DFT results

Formula  Space group  Case  Method  Na magnetic moment in the lowest-energy configuration [Bohr magnetons]  Relaxation volume Ω_rel of the lowest-energy state [Å³]  Nearest sodium-aluminum separation in the lowest-energy state [Å]
Al  Fm3̄m, cubic  Na diffusion via vacancies, occupying the Al lattice site, associated with a missing Al atom  r²SCAN  0  6.5  2.83